Computed values

According to r²SCAN, MnPt2Zr in I-4m2, #119 has a calculated band gap of 0.00 eV. According to HSE, Bi2K3PmSe6 in C2/m, #12 (remark: 4f levels left out) has a calculated band gap of 2.59 eV. At the HSE level, F6Ge2Zn in C2/c, #15 shows a calculated band gap of 5.43 eV. According to HSE, Cu3LiMnTe4 in P-43m, #215 has a calculated band gap of 0.00 eV. According to HSE, Ca2CdO6Os in R3, #146 has a calculated band gap of 1.00 eV. At the r2SCAN+rVV10 level, Ho2K2PaSe6 in C2/m, #12 (remark: 4f levels left out) shows a calculated band gap of 0.78 eV. According to HSE, CsLuMo2O8 in P-3m1, #164 has a calculated band gap of 5.58 eV. According to HSE, Se4Sn2U in Pbam, #55 has a calculated band gap of 1.57 eV. According to HSE, Cd2Na3O6Pt in C2/m, #12 has a calculated band gap of 0.00 eV. At the r²SCAN level, Au2H6KRb3 in P-3m1, #164 shows a calculated band gap of 2.21 eV. At the HSE level, GeMg2Rh4Sn in P4/mmm, #123 shows a calculated band gap of 0.00 eV. At the HSE level, AgKO8Ru2 in C2/m, #12 shows a calculated band gap of 0.24 eV. At the HSE level, LuO4S5U4 in I4/mmm, #139 shows a calculated band gap of 0.00 eV. According to HSE, RbPbMnBr5 in C2/c has a calculated band gap of 4.00 eV. According to HSE, Na3Nd2SmTe6 in C2/m, #12 (remark: 4f levels left out) has a calculated band gap of 1.71 eV. At the HSE level, Sc6Se5Zn in C2/m, #12 shows a calculated band gap of 0.00 eV. At the r²SCAN level, La3Ag2Zn2Si4 in Immm shows a calculated band gap of 0.00 eV. According to r2SCAN+rVV10, CdLaRbSe3 in Cmcm, #63 has a calculated band gap of 2.48 eV. According to HSE, AgMg2GaS4 in I-42m has a calculated band gap of 3.27 eV. At the HSE level, C11H15N3O3 in P2_1, #4 shows a calculated band gap of 2.79 eV. At the r2SCAN+rVV10 level, Br5Li3Rb2 in C2/m, #12 shows a calculated band gap of 5.16 eV. According to HSE, LiAgSiF6 in P-31c has a calculated band gap of 5.40 eV. According to HSE, Se2SnSr in R-3m, #166 has a calculated band gap of 1.59 eV. According to HSE, SmB3O6 in C2/c (remark: 4f levels left out) has a calculated band gap of 7.45 eV. According to r2SCAN+rVV10, Cu2SrTe2 in P-3m1, #164 has a calculated band gap of 1.18 eV. According to HSE, Sr4SnS5 in I4 has a calculated band gap of 2.57 eV. At the r²SCAN level, Ge2PdPt in Pmn2_1, #31 shows a calculated band gap of 0.00 eV. According to HSE, C16H15BrN2S2 in P-1 has a calculated band gap of 3.59 eV. At the r²SCAN level, La2MgHf in P4/mmm shows a calculated band gap of 0.00 eV. At the HSE level, Bi2PmS6Tl3 in C2/m, #12 (remark: 4f levels left out) shows a calculated band gap of 1.55 eV. According to HSE, Tb2Au2Sn in P4/mbm (remark: 4f levels left out) has a calculated band gap of 0.00 eV. At the HSE level, Fr2O8P2Zr in P-3m1, #164 shows a calculated band gap of 5.90 eV.